Relaxed structures from a DFT study of the reaction Ga-N-H* + BCl3 → Ga-N-BCl2* + HCl (next cycle's ligand exchange; following N-H* + GaMe3 → N-GaMe2* + CH4 and then N-GaMe2* + NH3 → N-GaMe(NH2)* + CH4 and then N-GaMe(NH2)* + NH3 → N-Ga(NH2)2* + CH4; the grafted Ga is bonded to one N and one NH2 of the surface) on β-Si3N4(0001) with 6.0 NH2 and 6.0 NH per nm²

They can include metastable forms, forms that only their symmetry keeps from distorting, and reference structures, such as a clean host or a free molecule. Many lattices were held, and may come from another functional. Learned potentials proposed many of the starting structures, and made any amorphous part.

A slab (1 B, 2 Cl, 1 Ga, 47 H, 71 N and 45 Si atoms), relaxed in r2SCAN+rVV10 with the first 60 atoms held:
167
Lattice="13.1581 0 0 -6.5791 11.3953 0 0 0 25" pbc="T T F"
H 10.907 0.976 6
H 6.859 1.361 6
H 1.971 1.461 6
H 4.328 4.775 6
H 0.28 5.159 6
H 8.55 5.26 6
H -2.251 8.573 6
H 6.859 8.958 6
H 1.971 9.058 6
H 4.546 1.866 6.36
H -0.657 2.727 6.36
H 9.268 3.005 6.359
H -2.033 5.664 6.36
H 5.922 6.525 6.36
H 2.69 6.803 6.359
H 4.546 9.463 6.36
H -0.657 10.323 6.36
H -3.89 10.602 6.359
N 8.772 0 7.197
Si 10.487 0.212 7.197
Si 7.731 1.378 7.197
Si 1.52 2.207 7.197
N -0.203 2.392 7.197
N 4.609 2.426 7.197
N 8.752 2.779 7.197
N 2.193 3.798 7.197
Si 3.908 4.011 7.197
Si 1.152 5.177 7.197
Si 8.099 6.006 7.197
N -1.97 6.225 7.197
N 6.376 6.19 7.197
N 2.173 6.577 7.197
N -4.386 7.597 7.197
Si -2.672 7.809 7.197
Si 7.731 8.975 7.197
Si 1.52 9.804 7.197
N -0.203 9.989 7.197
N 4.609 10.023 7.197
N -4.406 10.375 7.197
N 4.386 0 8.649
N 10.985 1.02 8.649
N 1.97 1.372 8.649
N 6.782 1.406 8.649
Si 5.059 1.591 8.649
Si -1.152 2.42 8.649
Si 9.251 3.586 8.649
N -2.193 3.798 8.649
N 4.406 4.818 8.649
N 0.203 5.205 8.649
N 8.549 5.171 8.649
Si -1.52 5.39 8.649
Si 5.427 6.218 8.649
Si 2.672 7.384 8.649
N 4.386 7.597 8.649
N -2.173 8.617 8.649
N 1.97 8.969 8.649
N 6.782 9.003 8.649
Si 5.059 9.188 8.649
Si -1.152 10.017 8.649
Si -3.908 11.183 8.649
N 8.771 0 10.112
Si 10.492 0.203 10.093
Si 7.737 1.388 10.097
Si 1.507 2.208 10.1
N -0.215 2.4 10.089
N 4.612 2.408 10.091
N 8.757 2.796 10.1
N 2.195 3.799 10.129
Si 3.916 3.998 10.112
Si 1.161 5.188 10.102
Si 8.089 6.013 10.102
N -1.957 6.214 10.097
N 6.362 6.196 10.096
N 2.184 6.591 10.097
N -4.386 7.604 10.129
Si -2.664 7.797 10.103
Si 7.73 8.988 10.101
Si 1.508 9.808 10.092
N -0.217 9.974 10.096
N 4.616 10.013 10.103
N -4.402 10.385 10.091
N 10.971 1.029 11.527
N 1.951 1.365 11.549
N 6.785 1.387 11.538
Si 5.069 1.551 11.534
Si -1.165 2.416 11.547
N 1.963 8.98 11.548
Si 9.248 3.62 11.551
N -2.187 3.812 11.641
N 4.419 4.796 11.576
N 0.231 5.237 11.565
N 8.551 5.205 11.561
Si -1.491 5.391 11.558
Si 5.408 6.218 11.55
Si 2.674 7.405 11.551
N 4.383 7.613 11.646
N -2.159 8.58 11.566
N 6.787 9.017 11.559
Si 5.06 9.22 11.595
Si -1.153 9.984 11.561
Si -3.915 11.19 11.551
N -2.194 11.36 11.633
N -0.142 2.443 12.915
N 4.527 2.373 12.907
N 8.698 2.776 12.922
N 6.415 6.255 12.917
N -4.409 10.318 12.941
Si 10.482 0.252 13.003
Si 7.707 1.398 13.008
Si 1.549 2.216 13.006
Si 3.949 3.966 13.036
Si 1.177 5.158 13.021
Si 8.087 6.017 13.022
N -2.01 6.246 12.952
N 2.195 6.54 12.955
Si -2.677 7.816 13.031
Si 7.73 8.949 12.998
Si 1.565 9.859 12.975
N -0.141 10.001 12.954
N 4.573 10.079 12.988
N 8.768 0.046 13.123
N 2.218 3.797 13.151
N -4.382 7.591 13.184
H 4.116 1.742 13.594
H -0.476 3.118 13.603
H 2.949 6.548 13.643
H -3.638 10.255 13.609
H -0.474 10.708 13.614
H -2.32 5.594 13.667
H 8.886 3.302 13.771
H 5.916 6.518 13.761
N 10.931 1.11 14.436
N 6.734 1.332 14.429
N 2.095 1.388 14.422
N 0.181 5.094 14.435
N -2.252 8.727 14.43
N 2.167 9.053 14.432
H 1.82 0.423 14.541
H 11.92 1.329 14.477
N 4.611 4.559 14.506
N 8.485 5.158 14.485
H 1.833 8.093 14.498
N 6.747 9.039 14.471
H 10.422 1.979 14.555
H 6.061 2.078 14.558
H -0.435 5.876 14.608
H -1.283 8.969 14.576
Ga 4.448 9.111 14.628
H 4.521 5.556 14.74
H 7.71 4.598 14.832
H 6.762 9.992 14.831
H 8.808 5.755 15.236
N 4.402 7.309 15.214
H 7.133 8.457 15.21
H 7.249 1.15 15.281
H 1.995 1.905 15.286
H 4.223 4.03 15.284
H 0.672 4.822 15.278
H -2.72 8.481 15.292
H 1.876 9.565 15.262
H 3.57 7.208 15.794
H 5.162 7.218 15.889
H 4.257 11.212 15.898
N 4.539 10.261 16.16
B 5.229 10.169 17.334
Cl 6.061 8.658 17.873
Cl 12.016 0.16 18.445
